Simulation summary

Q: What does hybrid DFT (HSE06) give for an in-plane V_Se–V_Se divacancy in free-standing monolayer 1T-ZrSe$_2$ (remark: a shallow level, mostly set by the cell's size; depends on the cell's size; an unsure charge correction; such values missed their lab check)?
A: The (+/2+) thermodynamic transition level above the valence band edge is 0.78 eV, the (+/2+) thermodynamic transition level below the conduction band edge is 0.43 eV and the CTL (+2/+1) w.r.t. vacuum is -5.40 eV.

Task: estimate the harmonic transition-state theory on r2SCAN+rVV10//rev-vdW-DF2 result for the reaction Mo(cyclo[CCHCHCHCHCH])* → Mo* + cyclo[CCHCHCHCHCH]* on Mo(110) (remark: the same calculation in rev-vdW-DF2 missed its lab check on barriers).
Answer: 200 °C forward rate constant, log10(k/s⁻¹) 6.1, 300 °C forward rate constant, log10(k/s⁻¹) 7.3, 400 °C forward rate constant, log10(k/s⁻¹) 8.2 and common logarithm of the rate constant of the back reaction in s⁻¹ per site, at 300 °C and unit coverages 11.9

Q: What does r2SCAN+rVV10 give for a single Mo adatom on free-standing pristine graphene under 2% biaxial tensile strain (adsorbed state, 72-atom supercell of the sheet)?
A: The work function on the adatom side of the sheet is 4.20 eV.

Q: What does HSE06 on r2SCAN geometries give for a Zn atom (bonded to 4 O; 3.76 Å from the defect) at an O vacancy (charge 0; the missing O was bonded to 1 In and 2 Ga; nearest metals Ga at 1.4 Å, Ga at 1.5 Å, In at 2.3 Å, In at 3.3 Å and In at 3.7 Å) in melt-quenched amorphous InGaZnO$_4$ (quench rate 270 K/ps) (remark: such values missed their lab check; a learned potential made the glass; includes a lasting rearrangement of the glass)?
A: The QCC C_Q for Zn-67 is 24.2 MHz.

Q: What does HSE06-D3(BJ)//r2SCAN+rVV10 give for the reaction H* + H* → H2(g) (recombinative desorption) at the two atoms of one dimer (Si-H and Si-H) on H-covered Si(001)-(2×1) having one C atom as the nearest non-bonded neighbour of the reaction site among equivalent top-layer sites (in-plane supercell area 2.36 nm²) (remark: not checked against measurements)?
A: The reaction energy ΔE$_r$ to the isolated products is 2.16 eV, the pre-desorption reaction energy (to adsorbed products) is 2.10 eV and the energy of desorption of the gaseous product is 0.05 eV.

Task: estimate the DFT (r2SCAN) result for Ge:B (Fd-3m, [B] = 6.8×10²⁰ cm⁻³, 1.56% of Ge sites) (periodic array of neutral dopants, at the undoped r2SCAN lattice, conduction band edge taken at L) (remark: the same calculation in HSE06 missed its lab check).
Answer: Δm*$_{opt}$/m*$_{opt}$ due to SOC (undoped host, rigid bands, same p) 14 %

Task: estimate the RPBE//rev-vdW-DF2 result for H$_2$O on Si-terminated CoSi$_2$(111) with 16.1 preadsorbed Si atoms per nm² (slab cell with a surface area of 1.12 nm²) (remark: the same calculation in rev-vdW-DF2 missed its lab check on clean surfaces).
Answer: adsorption energy (negative values indicate binding) 0.04 eV

Task: estimate the ωB97M-V//ωB97X-D3(BJ) result for the gas-phase dissociative ionization e⁻ + Ti(NMe2)3 → Ti(NMe2)2 + NMe2⁺ + 2 e⁻ (remark: not checked against measurements; a ground state's spin is unsure; the ion is taken intact, though it has a lower isomer).
Answer: thermodynamic threshold energy at 0 K 12.39 eV

Q: What does DFT (r2SCAN) give for an In atom (bonded to 5 O at 2.08 to 2.21 Å) in non-crystalline In–Ga–Zn oxide with [In]:[Ga]:[Zn] = 4:1:1 (defect-free quenched configuration #2) (remark: such values missed their lab check, which had only other elements; a learned potential made the glass; the sign means little, as η is near 1)?
A: The ¹¹⁵In NMR quadrupolar coupling parameter C_Q is 189 MHz and the η$_Q$ is 0.97.

Task: estimate the DFT (PBEsol) result for anion-doped polar o-Hf$_{0.5}$Zr$_{0.5}$O$_2$ with 3.12% of the anion sites occupied by N and 1.56% of the O sites vacant as charge compensation ((001) layer strained biaxially by 0%, random alloy modelled by a single Hf$_{16}$Zr$_{16}$O$_{61}$N$_2$ SQS, no domain walls, long axis as 1 and polarization direction as 3, fluorite taken as the nonpolar reference) (remark: not checked against measurements).
Answer: elastic stiffness C$_{44}$ 81 GPa, elastic stiffness C$_{55}$ 84 GPa and elastic stiffness C$_{66}$ 117 GPa

Task: estimate the ωB97M-V//ωB97X-D3(BJ) result for gas-phase Fe(CO)⁺ production via e⁻ + Fe(CO)(NO) → Fe(CO)⁺ + NO + 2e⁻ (remark: not checked against measurements; unsure, as CCSD(T) disagrees; spin-contaminated).
Answer: thermodynamic threshold energy at 0 K 8.59 eV

Task: estimate the rev-vdW-DF2 result for Al(CH$_2$CHCH$_2$)(C$_2$H$_5$)(ads) on NiAl(110) with Al/Ni termination (remark: this method missed its lab check).
Answer: E$_f$ [reference phases: Al(s), CH$_4$(g), H$_2$(g)] 3.28 eV